[PBEsol] Ca2ScAg3 in P4/mmm: formation energy = -0.29 eV per atom